* SrTa3O6 (space group R3m, No. 160), barium replacing strontium, 1 out of 5: MS1 average DOS within approximately ±0.4 eV of the Fermi level 0.376 states/eV per atom
* ScAg8 (space group I4/mmm, No. 139): HSE12s average DOS within approximately ±0.4 eV of the Fermi level 0.394 states/eV per atom
* PtAu4Ag(010) (space group Cmc21, No. 36), film 22.1 angstroms in thickness: HSE06 average DOS within approximately ±0.2 eV of the Fermi level 0.283 states/eV per atom
* sodium zinc arsenate (space group I-4, No. 82): LDA electron effective mass 0.41 m_e
* Cs3Ag2Cl3Br2(100) (space group I4/mmm, No. 139), film 5.1 angstroms in thickness: BEEF-vdW E_vac − E_CBM 2.85 eV
* NaLiMnS2 (space group P1, No. 1): mBEEF calculated maximum bandgap in the neighbourhood of the Fermi energy 2.513 eV, calculated highest occupied to lowest unoccupied eigenvalue gap 2.513 eV
* Sr3NbTi2O9 (space group P-3m1, No. 164), nitrogen replacing oxygen (next to 2 Ti), 1 out of 27: HISS average DOS within approximately ±0.4 eV of the Fermi level 0.150 states/eV per atom
* CsLaTe2(11-20) (space group R3m, No. 160), film 9.3 angstroms in thickness: SG4 (remark: doubtful: it includes the strain energy of another functional's geometry) E_surf 0.38 J m-2
* InGeO3 (space group P-31m, No. 162), aluminum replacing germanium, 1 out of 6: r2SCAN lattice parameter along the a axis 5.341 angstrom, length of lattice vector c 5.956 angstrom, ⟨d⟩ from the doped site to its 3 NNs 1.738 angstrom, change in average atomic volume 0.432 %
* Cu2Ni3Ge2 (space group R-3m), (10-11) surface, 10.1 Å film: PBEsol average DOS within approximately ±0.2 eV of the Fermi level 0.625 states/eV per atom
* NiAs-type AlAs (space group P63/mmc), Na substituting for Al, 4.17% Na: r2SCAN average DOS within approximately ±0.4 eV of the Fermi level 0.270 states/eV per atom
* chalcopyrite cadmium germanium arsenide, lutetium replacing cadmium, 1 out of 8: PBEsol substitution energy -0.58 eV
* Ag2HgGeS3Te(010) (space group Cm, No. 8), film 8.0 angstroms in thickness: HSE06 calculated energy gap 2.20 eV
* FeGa5 (space group I4/mcm), Si substituting for Ga (2-fold site), 1 in 20: r2SCAN (remark: doubtful) net μ_spin per cell 4.291 μB
* CaPdBN(100) (space group P4/nmm, No. 129), film 13.1 angstroms in thickness: PET-MAD-S 1.6 (machine-learned potential) E_surf 1.32 J m-2
* dimolybdenum carbide(010) (space group Pnnm, No. 58), film 7.8 angstroms in thickness: PBEsol work function φ 3.81 eV; vs measured: Mo2C (phase not stated): work function 4.74 eV
* Mg2Zn3S3Te2 (space group R3m), (11-20) surface, 8.2 Å film: MS1 E_vac − E_CBM 3.09 eV
* Y2BiTe(11-20) (space group R-3m, No. 166), film 6.6 angstroms in thickness: HSE06 (remark: doubtful: it includes the strain energy of another functional's geometry) E_surf 0.88 J m-2
* SrAg2BiF8 (space group P-1, No. 2), neutral fluorine vacancy (next to 1 Ag, 1 Bi and 1 Sr), supercell of 36 atoms: r2SCAN (remark: doubtful: the average over energy may be far from the value at the Fermi level itself, and can even change the other way) average DOS within approximately ±0.4 eV of the Fermi level 0.532 states/eV per atom
* CaPt7Bi2P2 (space group I4/mmm, No. 139): HSE06 average DOS within approximately ±0.4 eV of the Fermi level 0.288 states/eV per atom
* Hf3CuZn8 (space group Cm, No. 8), neutral nitrogen interstitial, supercell of 36 atoms: r2SCAN largest displacement of a host atom 0.403 angstrom
* Ti2V10Cr3Mo (space group Pmmm, No. 47): HSE06 calculated energy gap 0.00 eV
* CaZn2GaAl (space group Imm2), (100) surface, 10.2 Å film: r2SCAN+rVV10 work function φ 4.05 eV
* Cs2PoI6(111) (space group Fm-3m, No. 225), film 13.5 angstroms in thickness: GAM E_surf 0.06 J m-2